{"compound": "RuSi", "space_group": "#221", "system": "vacancy-mediated Zn diffusion, Ru-site species + V_Ru pair, chemical-potential range cut off by elemental precipitation or spontaneous vacancies, stability against other compounds not imposed", "method": "RPBE on r²SCAN geometries", "remark": "the same calculation in r2SCAN missed its lab check; an upper bound; diffusion in real samples may be far faster", "activation energy of diffusion with equilibrium vacancies (Ru-rich) [eV]": 4.30, "activation energy of diffusion with equilibrium vacancies (Si-rich) [eV]": 3.83}
{"compound": "W2C", "space_group": "#162", "system": "vacancy-mediated K diffusion, W-site species + V_W pair, chemical-potential range cut off by elemental precipitation or spontaneous vacancies, stability against other compounds not imposed", "method": "PBEsol on r²SCAN geometries", "remark": "the same calculation in r2SCAN missed its lab check; diffusion in real samples may be far faster", "activation energy of diffusion with equilibrium vacancies (W-rich) [eV]": 4.72, "activation energy of diffusion with equilibrium vacancies (C-rich) [eV]": 4.61}
{"compound": "TiC", "space_group": "Fm-3m", "system": "Fe migration by the vacancy mechanism, on C's site, paired with a vacancy of C, rich limits set by the pure elements or spontaneous vacancies, ignoring other compounds", "method": "RPBE on r²SCAN geometries", "remark": "the same calculation in r2SCAN missed its lab check; a lower path may be missing; diffusion in real samples may be far faster", "activation energy of diffusion with equilibrium vacancies (Ti-rich) [eV]": 1.68, "activation energy of diffusion with equilibrium vacancies (C-rich) [eV]": 2.18}
{"compound": "NiSi2", "space_group": "#225", "system": "vacancy-mediated Ca diffusion, Si-site species + V_Si pair, chemical-potential range cut off by elemental precipitation or spontaneous vacancies, stability against other compounds not imposed", "method": "optB86b-vdW on r²SCAN geometries", "remark": "the same calculation in r2SCAN missed its lab check; diffusion in real samples may be far faster", "activation energy of diffusion with equilibrium vacancies (Ni-rich) [eV]": 0.77, "activation energy of diffusion with equilibrium vacancies (Si-rich) [eV]": 1.26}
{"compound": "Al", "space_group": "#225", "system": "vacancy-mediated Ru diffusion, occupying the Al lattice site, associated with a missing Al atom", "method": "r²SCAN", "remark": "this method missed its lab check on differences between solutes", "activation energy of diffusion with equilibrium vacancies [eV]": 2.86, "activation energy of diffusion at a fixed vacancy concentration [eV]": 2.13}
{"compound": "Ti2CN", "space_group": "#141", "system": "vacancy-mediated Sn diffusion, atomically ordered alloy, impurity substituting for titanium and paired with a vacant titanium site", "method": "RPBE on r²SCAN geometries", "remark": "the same calculation in r2SCAN missed its lab check; diffusion in real samples may be far faster", "activation energy of diffusion with equilibrium vacancies (against bulk Ti) [eV]": 8.95}
{"compound": "HfB2", "space_group": "P6/mmm", "system": "La migration by the vacancy mechanism, on Hf's site, paired with a vacancy of Hf, rich limits set by the pure elements or spontaneous vacancies, ignoring other compounds", "method": "r²SCAN", "remark": "this method missed its lab check; may not be converged with the cell's size; diffusion in real samples may be far faster", "activation energy of diffusion with equilibrium vacancies (Hf-rich) [eV]": 10.96, "activation energy of diffusion with equilibrium vacancies (B-rich) [eV]": 7.75}
{"compound": "RhSi", "space_group": "Pnma", "system": "Zr migration by the vacancy mechanism, on Rh's site, paired with a vacancy of Rh, axes b < a < c, rich limits set by the pure elements or spontaneous vacancies, ignoring other compounds", "method": "PBEsol on r²SCAN geometries", "remark": "the same calculation in r2SCAN missed its lab check; may not be converged with the cell's size; an upper bound; diffusion in real samples may be far faster", "activation energy of diffusion with equilibrium vacancies (Rh-rich) [eV]": 5.16, "activation energy of diffusion with equilibrium vacancies (Si-rich) [eV]": 3.39}
{"compound": "PtAl2", "space_group": "#225", "system": "vacancy-mediated Os diffusion, Al-site species + V_Al pair, chemical-potential range cut off by elemental precipitation or spontaneous vacancies, stability against other compounds not imposed", "method": "r²SCAN", "remark": "this method missed its lab check; diffusion in real samples may be far faster", "activation energy of diffusion with equilibrium vacancies (Pt-rich) [eV]": 2.75, "activation energy of diffusion with equilibrium vacancies (Al-rich) [eV]": 4.20}
{"compound": "Ti3SiC2", "space_group": "#194", "system": "vacancy-mediated Fe diffusion, occupying the Si lattice site, associated with a missing Si atom", "method": "RPBE on r²SCAN geometries", "remark": "the same calculation in r2SCAN missed its lab check; a lower path may be missing; diffusion in real samples may be far faster", "activation energy of diffusion with equilibrium vacancies (against bulk Si) [eV]": 2.77}
{"compound": "Re", "space_group": "#194", "system": "vacancy-mediated Cr diffusion, occupying the Re lattice site, associated with a missing Re atom", "method": "optB86b-vdW on r²SCAN geometries", "remark": "the same calculation in r2SCAN missed its lab check on differences between solutes", "activation energy of diffusion with equilibrium vacancies [eV]": 4.72, "activation energy of diffusion at a fixed vacancy concentration [eV]": 1.39}
{"compound": "HfC", "space_group": "Fm-3m", "system": "Sc migration by the vacancy mechanism, on Hf's site, paired with a vacancy of Hf, rich limits set by the pure elements or spontaneous vacancies, ignoring other compounds", "method": "PBEsol on r²SCAN geometries", "remark": "the same calculation in r2SCAN missed its lab check; a lower path may be missing; diffusion in real samples may be far faster", "activation energy of diffusion with equilibrium vacancies (Hf-rich) [eV]": 13.24, "activation energy of diffusion with equilibrium vacancies (C-rich) [eV]": 12.02}
{"compound": "TiAl3", "space_group": "I4/mmm", "system": "V migration by the vacancy mechanism, starting from V on Al's site and a vacancy of Al, whose lowest pair has V moved to Ti's site, rich limits set by the pure elements or spontaneous vacancies, ignoring other compounds", "method": "PBEsol on r²SCAN geometries", "remark": "the same calculation in r2SCAN missed its lab check; a lower, disordered structure isn't counted; an upper bound; diffusion in real samples may be far faster", "activation energy of diffusion with equilibrium vacancies (Ti-rich) [eV]": 2.95, "activation energy of diffusion with equilibrium vacancies (Al-rich) [eV]": 3.49}
{"compound": "TiSi", "space_group": "Pnma", "system": "Pt migration by the vacancy mechanism, on Ti's site, paired with a vacancy of Ti, axes b < c < a, rich limits set by the pure elements or spontaneous vacancies, ignoring other compounds", "method": "optB86b-vdW on r²SCAN geometries", "remark": "the same calculation in r2SCAN missed its lab check; diffusion in real samples may be far faster", "activation energy of diffusion with equilibrium vacancies (Ti-rich) [eV]": 5.94, "activation energy of diffusion with equilibrium vacancies (Si-rich) [eV]": 4.40}
{"compound": "Ti2AlN", "space_group": "#194", "system": "vacancy-mediated In diffusion, occupying the Al lattice site, associated with a missing Al atom", "method": "RPBE on r²SCAN geometries", "remark": "the same calculation in r2SCAN missed its lab check; diffusion in real samples may be far faster", "activation energy of diffusion with equilibrium vacancies (against bulk Al) [eV]": 3.49}
{"compound": "MoP", "space_group": "#187", "system": "vacancy-mediated Pt diffusion, Mo-site species + V_Mo pair, chemical-potential range cut off by elemental precipitation or spontaneous vacancies, stability against other compounds not imposed", "method": "r²SCAN", "remark": "this method missed its lab check; a structure wasn't relaxed in its final electronic state; a saddle isn't fully relaxed; an upper bound; diffusion in real samples may be far faster", "activation energy of diffusion with equilibrium vacancies (Mo-rich) [eV]": 5.75, "activation energy of diffusion with equilibrium vacancies (P-rich) [eV]": 4.33}
{"compound": "OsAl", "space_group": "#221", "system": "Al vacancy diffusion, self-diffusion, chemical potentials bounded by the elemental phases or spontaneous vacancy formation, competing compounds not considered", "method": "r²SCAN", "remark": "this method missed its lab check; diffusion in real samples may be far faster", "activation energy of diffusion with equilibrium vacancies (Os-rich) [eV]": 6.17, "activation energy of diffusion with equilibrium vacancies (Al-rich) [eV]": 7.05}
{"compound": "WC", "space_group": "P-6m2", "system": "Be migration by the vacancy mechanism, on W's site, paired with a vacancy of W, rich limits set by the pure elements or spontaneous vacancies, ignoring other compounds", "method": "RPBE on r²SCAN geometries", "remark": "the same calculation in r2SCAN missed its lab check; may not be converged with the cell's size; diffusion in real samples may be far faster", "activation energy of diffusion with equilibrium vacancies (W-rich) [eV]": 8.34, "activation energy of diffusion with equilibrium vacancies (C-rich) [eV]": 7.94}
{"compound": "Ta2N", "space_group": "#162", "system": "vacancy-mediated Hf diffusion, Ta-site species + V_Ta pair, chemical-potential range cut off by elemental precipitation or spontaneous vacancies, stability against other compounds not imposed", "method": "optB86b-vdW on r²SCAN geometries", "remark": "the same calculation in r2SCAN missed its lab check; diffusion in real samples may be far faster", "activation energy of diffusion with equilibrium vacancies (Ta-rich) [eV]": 6.22, "activation energy of diffusion with equilibrium vacancies (N-rich) [eV]": 4.67}
{"compound": "ZrSi2", "space_group": "Cmcm", "system": "Fe migration by the vacancy mechanism, on Zr's site, paired with a vacancy of Zr, axes c < a < b, rich limits set by the pure elements or spontaneous vacancies, ignoring other compounds", "method": "RPBE on r²SCAN geometries", "remark": "the same calculation in r2SCAN missed its lab check; may not be converged with the cell's size; diffusion in real samples may be far faster", "activation energy of diffusion with equilibrium vacancies (Zr-rich) [eV]": 5.80, "activation energy of diffusion with equilibrium vacancies (Si-rich) [eV]": 4.14}
{"compound": "Ni3Si", "space_group": "Pm-3m", "system": "Os migration by the vacancy mechanism, on Ni's site, paired with a vacancy of Ni, rich limits set by the pure elements or spontaneous vacancies, ignoring other compounds", "method": "r²SCAN", "remark": "this method missed its lab check; diffusion in real samples may be far faster", "activation energy of diffusion with equilibrium vacancies (Ni-rich) [eV]": 2.86, "activation energy of diffusion with equilibrium vacancies (Si-rich) [eV]": 2.28}
{"compound": "MoSi2", "space_group": "#139", "system": "vacancy-mediated Hf diffusion, Mo-site species + V_Mo pair, chemical-potential range cut off by elemental precipitation or spontaneous vacancies, stability against other compounds not imposed", "method": "PBEsol on r²SCAN geometries", "remark": "the same calculation in r2SCAN missed its lab check; may not be converged with the cell's size; an upper bound; diffusion in real samples may be far faster", "activation energy of diffusion with equilibrium vacancies (Mo-rich) [eV]": 9.77, "activation energy of diffusion with equilibrium vacancies (Si-rich) [eV]": 7.97}
{"compound": "Ta2AlC", "space_group": "#194", "system": "vacancy-mediated Sb diffusion, occupying the Al lattice site, associated with a missing Al atom", "method": "RPBE on r²SCAN geometries", "remark": "the same calculation in r2SCAN missed its lab check; diffusion in real samples may be far faster", "activation energy of diffusion with equilibrium vacancies (against bulk Al) [eV]": 2.96}
{"compound": "RuTi", "space_group": "#221", "system": "vacancy-mediated Sc diffusion, Sc_Ru + V_Ru start, lowest-energy pair with Sc on the Ti site, rich limits from the elemental phases or spontaneous vacancy formation, competing phases ignored", "method": "PBEsol on r²SCAN geometries", "remark": "the same calculation in r2SCAN missed its lab check; a structure wasn't relaxed in its final electronic state; may not be converged with the cell's size; an upper bound; diffusion in real samples may be far faster", "activation energy of diffusion with equilibrium vacancies (Ru-rich) [eV]": 6.58, "activation energy of diffusion with equilibrium vacancies (Ti-rich) [eV]": 5.07}